Simulation summary

* a-InGaZnO$_{4}$, Zn atom (bonded to 4 O; 3.28 Å from the defect) at interstitial H (charge -1; as H on metal; nearest metals In at 1.9 Å, In at 2.0 Å, Zn at 3.3 Å, Zn at 3.3 Å and Ga at 3.3 Å): r2SCAN meta-GGA (remark: such values missed their lab check; a learned potential made the glass; usually not the lowest form at this charge; the sign means little, as η is near 1) quadrupole coupling C_Q of ⁶⁷Zn -8.9 MHz, field-gradient asymmetry η 0.97